Computed values

compound; symmetry; system; theory; distance from the Mo atom to its nearest neighbour, Te (charge 0) [Å]; displacement of the Mo atom from the lattice site (charge 0) [Å]
BiSbTe₃; P2/m, #10; point defect Mo_Sb, ordered alloy; HSE06 hybrid DFT; 2.84; 0.22